Task: estimate the PBE result for monoclinic Co1 Ni3 Si2 (space group #11).
Answer: density of states within about 0.4 eV of the Fermi energy 0.511 states/eV per atom

Q: What does r2SCAN give for neutral interstitial Ge in orthorhombic C3 Ge1 Si4 (space group #38) (48-atom cell)?
A: The density of states within about 0.4 eV of the Fermi energy is 0.072 states/eV per atom.